With r²SCAN+D3(BJ)-ATM+SOC, we obtain for a neutral Rh vacancy (site 3 of 3) in SrLa2Rh9 [R-3m] (36-atom cell, from the pure elements) (remark: doubtful: it includes the strain energy of another functional's geometry) a formation enthalpy of 1.8 eV. Calculations on a film with its surfaces parallel to the (100) planes of AlZnAu2La (about 8 Å thick, with Ga for the outermost Al) with HSE06 hybrid DFT yield a DOS within ~0.2 eV of E_F of 0.562 states/eV per atom. Calculations on Al substituting for In in HfAuIn [P-6m2] (1 in 12) with TM (remark: doubtful: it includes the strain energy of another functional's geometry) yield a substitution energy of -0.5 eV. With DFT-LDA, we obtain for a film with its surfaces parallel to the (010) planes of InCaBr3 (about 14 Å thick) an electron affinity of 3.2 eV. With DFT (PBEsol), we obtain for Ta3NbCo8Al4 [Pm-3m] an atomic volume of 13 Å³/atom. Calculations on Ag substituting for Cu in Cu2Ga2STe3 [C2] (1 in 8) with DFT (PBEsol) yield a substitution energy of 0.2 eV. Calculations on PtSrGe [P213] with DFT (PBEsol) yield an atomic volume of 24 Å³/atom. With DFT (PBEsol), we obtain for Pt3RuY4(1 1 0) surface [P4/mmm] (7.3 Å film) a theoretical energy band gap of 0.0 eV.